Computed values

Compound  Symmetry  Case  Theory  Remark  Result
trigonal Ga₄In₂As₅Sb  P3m1  -  DFT (PBEsol)  -  lowest q = 0 optical phonon frequency ν_opt (minus sign if imaginary) 23.80 cm⁻¹
orthorhombic ordered Sc₀.₇₅In₀.₂₅N  Cmmm  (001) plane strained biaxially by +1.5%  DFT (PBEsol)  -  cell volume per atom 12 Å^3/atom
Al2InB2As5  Cm  -  GW (G₀W₀@HSE06)  -  computed bandgap 1.2 eV
tetragonal CdZn₂STe₂  I4̄m2  -1.5% axial strain in the [001] direction  r2SCAN meta-GGA  without LO-TO splitting  ω_max(Γ) 255 cm⁻¹
trigonal YAgSeS  P3m1  (0001) plane strained biaxially by +1%  DFT (PBEsol)  -  cell volume per atom 24 Å^3/atom
tetragonal CoNi₃Ga₄Ge₄  I4̄2m  -  DFT-LDA  -  DOS within ~0.4 eV of EF 0.506 states/eV per atom
triclinic ZnGa₂SSe₃  P1  -  DFT (PBEsol)  -  static dielectric constant κ 11
trigonal Ce₂O₂Se  P3̄m1  keeping the Ce₂O₂S lattice  SOGGA  -  DOS within ~0.2 eV of EF 2.047 states/eV per atom; near-EF spin polarization 65.19 %; largest atomic spin magnetic moment 0.756 μB